Computed values

According to r2SCAN meta-GGA, Zr3Pd4Ge2Si2 [Immm] has a DOS(EF) of 0.15 per eV per atom.
At the r2SCAN+rVV10 level, Na3Pu2HfSe6 [C2/m, #12] shows a DOS(EF) of 0.52 per eV per atom.
At the r2SCAN meta-GGA level, Ca2Ni4Sn3Ge [P-4m2, #115] shows a DOS(EF) of 0.54 per eV per atom.
According to r2SCAN meta-GGA, La3Ag2Ga4 [C2/m, #12] has a DOS(EF) of 0.54 per eV per atom.
According to r2SCAN meta-GGA, LaY4S5 [Immm, #71] has a DOS(EF) of 0.48 per eV per atom.
At the r2SCAN meta-GGA level, Sc2Rh3Si [P63/mmc] shows a DOS(EF) of 0.50 per eV per atom.
According to r2SCAN meta-GGA, HfCoRu2C [P4/mmm, #123] has a DOS(EF) of 0.26 per eV per atom.
According to r2SCAN meta-GGA, LaIrGeN [P4/nmm] has a DOS(EF) of 0.27 per eV per atom.